We ran transition-state theory on rev-vdW-DF2//r2SCAN+rVV10 on the reaction MoCl5 → MoCl4* + Cl* at a full inhibitor layer of aniline (bound by aniline → C6H6N* + ½ H2; 1.9 per nm²), less one molecule per cell, on bare Ru(0001) (1.57 nm² cell, gas at 10 Pa) (remark: not checked against measurements; an unconfirmed saddle; other bonds change too; with estimated vibrations) and found that its Arrhenius activation energy of the reaction from the adsorbed state (400 °C) is 0.17 eV, its log10 of the rate constant of the reaction from the adsorbed state in s⁻¹ (400 °C) is 12.0 and its log10 of the forward rate per site in s⁻¹, ignoring the reverse reaction (400 °C) is 4.1.

We ran HSE on the complex formed by copper replacing zinc and a missing zinc atom in zinc oxide (charge -1, spin 1, about Cs symmetry, nucleus: Zn with 4 O at 1.95 to 2.02 Å, 3.26 Å from the atom with the most spin, mean of 2 alike) (remark: the isotropic part lacks core polarization) and found that its isotropic ⁶⁷Zn hyperfine coupling a is -2.44 MHz and its axial ⁶⁷Zn hyperfine coupling b (A∥ = a + 2b) is 0.31 MHz.

We ran CCSD(T)//ωB97X-D3(BJ) on the gas-phase ion-pair formation e⁻ + Mg(NEtMe)(OH) → Mg(OH)⁻ + NEtMe⁺ (rearranged) + e⁻ (remark: not checked against measurements) and found that its thermochemical threshold energy at 0 K is 7.07 eV.

We ran r²SCAN on Dy:HfO2 in the non-polar Pbcn phase, with Dy on 6.25% of cation sites and compensating V_O on 1.56% of O sites (stress-free, one quasi-random Hf30Dy2O63 cell) (remark: not checked against measurements) and found that its energy relative to the polar Pca21 phase is 49.0 meV per formula unit.